Computed values

Within r2SCAN+rVV10//rev-vdW-DF2, the reaction Ru(Me-amd)2* → Ru(Me-amd)* + Me-amd* on Ru(0001) (Me-amd: N,N'-dimethylacetamidinate) (remark: this method puts whole depositions too far uphill) is found to have a ΔE of reaction with adsorbates at infinite separation of 0.03 eV.